DFT results

According to HSE06 ΔSCF on r²SCAN+rVV10 geometries, a C atom (bonded to 3 H and Si; C-Si 1.85 Å; one of 2 alike) of intact adsorbed SiMe3(OMe) on bare alpha-Al2O3 (0001) (0.73 nm⁻² coverage) (remark: its lab check passed, but had no case like this; at best metastable, as a reacted form is lower) has a BE(C 1s) relative to E_vac of the surface prior to adsorption (single-line experimental calibration) of 289.54 eV. According to GGA-PBEsol, substitutional Ag on the Ir site at the 1/2⟨110⟩ edge dislocation in Ir in Fm-3m, No. 225 (slip vector 1/2⟨110⟩ on (111), line sense along ⟨112⟩, one defect per 9.4 Å of dislocation length) has a shortest interatomic distance to Ag in the bulk crystal of 2.74 Å and a net charge on the silver atom from Löwdin population analysis, in the bulk of 0.51 e. At the r²SCAN-D4//ωB97X-D3(BJ) level, electron-impact dissociative attachment of InCl3(CO) gas forming InCl2(CO) and Cl⁻ (remark: not checked against measurements) shows a thermochemical threshold Eth(0 K) of 0.20 eV. According to r²SCAN, the Cu_C defect in 4H-SiC in P63mc, No. 186 (at the 2a Wyckoff position with 4 Si nearest neighbours, average distance 1.89 Å) has a Bader charge on Cu for defect charge state q = +3 of -0.37 e, a Bader charge on Cu for defect charge state q = +2 of -0.88 e and a Bader charge on Cu for defect charge state q = -2 of -2.07 e. At the r²SCAN on r²SCAN+rVV10 geometries level, the adsorbed product of the step AlMe2* → AlMe* + Me* (earlier: AlMe3 monomer dissociates at its bond to Me) on bare amorphous InGaZnO4 (coverage 0.86 per nm²) (remark: one small patch, and a learned potential made the glass; the product may have lower forms) shows a vacuum level (VL) shift due to the adsorbate, referenced to the adsorbate-free surface of -0.49 eV. At the harmonic transition-state theory on rev-vdW-DF2 level, CH3N(C)CHC* dissociation into CH3NC* and CHC* on the Al/Co-terminated CoAl(110) surface (remark: this method missed its lab check on barriers; the program warned about an electronic state; a much lower path may exist) shows a log₁₀ of the forward rate constant kf (s⁻¹) at 200 °C of -1.4, a log₁₀ of the forward rate constant kf (s⁻¹) at 300 °C of 1.2 and a log₁₀ of the forward rate constant kf (s⁻¹) at 400 °C of 3.0. At the DLPNO-CCSD(T)/CBS//B3LYP-D4 plus ωB97M-V/SMD solvation level, acid attack by aqueous H3O⁺ on the silicon nitride model cluster SiH(OH)2-NHSiH3 with hydrolysis of its Si–N bond (with 3 extra explicit water molecules and 1 M etchant, via an associative route) (remark: this method missed its lab check) shows a reactant-complex free energy at 25 °C, referenced to the free reactants of 29.1 kJ mol⁻¹, a G(adduct intermediate) − G(separated reactants) at 25 °C of 19.0 kJ mol⁻¹, a free-energy change from the separated reactants to the second transition state (Si–N bond scission accompanied by hydrogen transfer) at 25 °C of 33.2 kJ mol⁻¹ and a product-complex free energy at 25 °C, referenced to the free reactants of -34.2 kJ mol⁻¹. At the BEEF-vdW on rescaled rev-vdW-DF2 geometries level, one Ge atom filling a single Si vacancy 3.3 Å beneath the Ni/Si-terminated (010) facet of NiSi (indices refer to a cell with b < a < c) (remark: the same calculation in rev-vdW-DF2 missed its lab check on pure metals) shows a substitution energy of Ge for Si relative to bulk Ge and bulk Si of 0.51 eV and a segregation energy ΔE_seg referenced to a like site 5.0 Å beneath the surface (negative values favour this site) of -0.02 eV. At the r²SCAN+rVV10 level, TiCp(NMe2)3 adsorbed on bare Cu(111) (coverage 0.67 per nm², intact) (remark: this method missed its lab check) shows an adsorption energy (negative if bound) of -1.20 eV. At the r²SCAN+rVV10//rev-vdW-DF2 level, solid Ga(acac)(Me)2 (molecular crystal, space group P-1, Z = 2 in the primitive cell, hypothetical structure based on the In analogue) (remark: the same calculation in rev-vdW-DF2 missed its lab check on differences between like compounds; melting and decomposition are ignored) shows a decimal logarithm of the saturated vapour pressure in Pa at -50 °C of -2.4, a decimal logarithm of the saturated vapour pressure in Pa at 0 °C of 1.0, a decimal logarithm of the saturated vapour pressure in Pa at 25 °C of 2.3, a decimal logarithm of the saturated vapour pressure in Pa at 50 °C of 3.4 and a subl. temp. (VP = 1 mmHg) of 295 K. At the ωB97M-V//ωB97X-D3(BJ) level, the reactant complex of the gas-phase oxidative addition Rh(CH2CHCH2)(CO) + Si2H6 → Rh(CH2CHCH2)(SiH3)2(CO) (singlet) (remark: not checked against measurements) shows a H(298 K) − ΣH(free reactants, 298 K) of -142.4 kJ mol⁻¹. According to r²SCAN+rVV10, MoCl5 adsorbed on a full inhibitor layer of bis(dimethylamino)dimethylsilane (bound by SiMe2(NMe2)2 + H* → SiC4H12N* + C2H7N; 1.9 per nm²) on amorphous-like RuO2 layer on Ru(0001) with 3.8 surface OH per nm² (modelling Ru's native oxide) (supercell area of 1.57 nm²) (remark: one patch of a glass that a learned potential made; the adsorbed precursor is ionized, so this holds only at about one per cell) has a shortest Cl–H distance between the molecule and an inhibitor (Cl in the molecule, H in the inhibitor) of 2.62 Å, a Δz of the precursor's Mo from the undisturbed layer's top heavy atom, positive above it of 1.8 Å and a net QTAIM (Bader) charge of the adsorbed species of -0.48 e. According to DLPNO-CCSD(T)/CBS//B3LYP-D4 plus ωB97M-V/SMD solvation with no outer waters and a literature proton hydration energy, H⁺ dissociation from aqueous [WO2Cl2(OH)(H2O)]⁻ to form [WO2Cl2(OH)2]²⁻ (remark: the same calculation in ωB97M-V/SMD missed its lab check; the method's mean absolute error on like measurements is 4.4 log units) has an ionisation constant pKa at 25 °C of 6.9. According to RPBE ΔSCF on r²SCAN+rVV10 geometries, an O atom (in C5H7O; bonded to C, and to Ta of the surface) of reacted acetylacetone (enol) (split into C5H7O (on Ta) and OH (on Ta)) on bare cubic TaN(100), distorted (coverage 0.65 per nm²) (remark: its lab check passed, but had no case like this; the thin slab distorts; the surface is metastable, as it has a lower form; the slab is probably too thin, so it may be 0.4 eV off; other products may be lower) has a BE(O 1s) relative to the Fermi edge with single-line experimental calibration of 531.48 eV. According to HSE06, interstitial C near the interfaces of SiO2 on 4H-SiC(0001) and (000-1) (6.1 Å into the 4H-SiC from interface 2, the C face, (000-1), of 4H-SiC against SiO2, bonded to 1 C + 2 Si at charge +2, bonded to 4 Si at charge -2, Fermi level at the VBM of 4H-SiC, against graphite) (remark: one site in one model; a lower state of another sort isn't counted; the defect moves or rebonds away from this site; not checked against measurements) has a defect formation energy in charge state -1 of 9.00 eV. At the GGA-PBEsol level, the Si_i defect in PdSi in Pnma, No. 62 (remark: the same calculation in r2SCAN missed its lab check on diffusion in compounds; its lowest form is Si on Pd's site plus Pd interstitial; a lower path may exist) shows an a-axis diffusion barrier of 1.03 eV, a Qa (E_f + Em), stoichiometric crystal at 300 °C of 3.68 eV and a migration energy along a, referenced to the lowest-energy metastable state on the migration path of 0.45 eV. According to HSE06 ΔSCF on r²SCAN+rVV10 geometries, a Ru atom (in HRu; bonded to H, and to 3 O of the surface) of the adsorbed product of the step O-Ru(C5H5)* + H2 → O-RuH* + CpH (earlier: RuCp2 binds at O-H and loses Cp as CpH) on α-cristobalite SiO2(101) slab with single (Q3) silanols at a coverage of 4.9 nm⁻² (0.61 nm⁻² coverage) (remark: its lab check passed, but had no case like this; its calibration, in a metal, may not carry over; the product may have lower forms; about the mean of a spin-split line; less sure for a transition metal in a compound) has a BE(Ru 3d5/2) relative to E_vac of the surface prior to adsorption (single-line experimental calibration) of 286.59 eV. According to HISS, an N vacancy near the interface of a Si3N4 layer on the polar faces of Al0.25Ga0.75N (interface 2 between Al0.25Ga0.75N (N face, (000-1)) and amorphous Si3N4, 3.7 Å into the Si3N4, 3 Si nearest neighbours, EF at VBM (Al0.25Ga0.75N), with respect to N2 molecules) (remark: one site in one model; includes a wider rearrangement of the stack; not converged with the cell's size; not checked against measurements) has a defect formation energy in charge state -1 of 3.73 eV. According to r²SCAN on HSE06 geometries, the C_N–P_Si pair in β-Si3N4 (charge -1, spin 1/2, on the N site with 3 Si at a mean 1.74 Å, about Cs symmetry, nucleus: P with 1 C at 1.71 Å and 3 N at 1.73 to 1.82 Å, part of the defect and with the most spin) (remark: this charge is never the stable one) has a site spin magnetisation (Voronoi-cell integration) of 0.404 electrons. According to HSE06 (relaxed in HSE06), interstitial O in amorphous In-Ga-Zn oxide (In:Ga:Zn = 1:2:1) (at a site where it rests at charge 0 as a peroxide ion, with O bonded to Ga at 1.87 Å, Zn at 2.22 Å, and O bonded to Zn at 1.96 Å, In at 2.15 Å) (remark: a learned potential made the glass; not checked against measurements, and a related check on crystals missed; one site in one model) has a correlation energy U of -1.17 eV. At the r²SCAN with half a core hole level, an O atom (neighbours Ga at 1.87 Å (which has 5 O), In at 2.09 Å (4 O), In at 2.19 Å (5 O); 1.52 Å from the defect) at an O vacancy (charge +2; the missing O was bonded to 2 In, 1 Ga and 1 Zn; nearest metals In at 2.1 Å, Zn at 2.4 Å, Ga at 2.4 Å, In at 2.7 Å and In at 3.5 Å) in amorphous indium gallium zinc oxide with an atomic ratio of In:Ga:Zn = 2:1:1 (broadening = 1 eV, energy calibrated to expt. ZnO peak) (remark: not checked against measurements; a learned potential made the glass; the structure isn't a minimum in HSE06) shows an O K-edge XANES peak height (absolute cross section, peak 1 of 5) of 1.17 Mb, a σ_abs at O K-edge peak 2 of 5 of 0.77 Mb, an absolute height of the 3rd of 5 oxygen K-edge absorption peaks of 0.78 Mb, a maximum cross-section of the 4th of 5 peaks in the O K-edge absorption spectrum of 0.53 Mb and a maximum cross-section of the 5th of 5 peaks in the O K-edge absorption spectrum of 0.55 Mb. According to PBE0-D3(BJ), the gas-phase reaction Mn(EtCp)2 → Mn(EtCp) + EtCp (remark: not checked against measurements; the functionals disagree widely; a ground state's spin is unsure) has a reaction enthalpy for bond cleavage at 298 K of 251.1 kJ mol⁻¹ and a ΔS of reaction at T = 298 K and p = 1 bar of 240 J/(mol K). According to r²SCAN+rVV10, the reaction AsH2C(CH3)3(g) → AsHC(CH3)3* + H* (dissociative adsorption) at facing atoms of two dimer rows (bare Si and bare Si) on clean Si(001)-2×1 (2.36 nm² cell) (remark: a state with two lone dangling bonds may have a lower, spin-polarized form) has a final length of the As-Si bond formed in the reaction of 2.38 Å and a final length of the H-Si bond formed in the reaction of 1.49 Å. At the ωB97M-V/SMD//B3LYP-D4 with no outer waters level, [TiCl2(H2O)4]2+ in water (octahedrally coordinated, singlet spin state) shows a minimum titanium–chlorine Wiberg bond index of 1.11, a largest Ti–Cl Wiberg bond order of 1.15, a smallest Ti–O(water) Wiberg bond index (WBI) of 0.39 and a highest WBI among the Ti–H2O bonds of 0.49.